clean TiN(100), tricarbonyl(trimethylenemethane)ruthenium adsorbed on a full inhibitor layer of iodoethane (bound by EtI → C2H5* + I*; 1.7 per nm²), 1.78 nm² cell
functional: r2SCAN+rVV10
remark: its electronic state is in doubt
shortest O–Ti distance between the molecule and the surface (O in the molecule, Ti in the surface): 2.38 angstrom
vertical distance of the precursor's Ru above the undisturbed layer's highest heavy atom: 1.0 angstrom
net molecular charge in the adsorbed state (Bader partitioning): -0.07 e